| Formula | Space group | Theory | Mean Bader atomic volume of barium [Å³] | Mean Bader atomic volume of magnesium [Å³] | Mean Bader atomic volume of molybdenum [Å³] | Mean Bader atomic volume of oxygen [Å³] |
|---|---|---|---|---|---|---|
| Ba3MgMo2O9 | C2, No. 5 | r2SCAN+U | 21.1 | 4.7 | 9.3 | 12.8 |